First-principles data

Crystal, System, Theory, Remark, A_iso(¹³⁹La) [MHz], Axial component T of the ¹³⁹La A-tensor (A∥ = a_iso + 2T) [MHz]
A-La2O3, "Y–vacancy complex (Y_La–Vac_O), charge +1, spin 1/2, on the O site with 6 La at a mean 2.73 Å, about Cs symmetry, nucleus: La with 7 O at 2.35 to 2.75 Å, 3.82 Å from the atom with the most spin", hybrid DFT (HSE06), the isotropic part lacks core polarization, 10.6, 0.16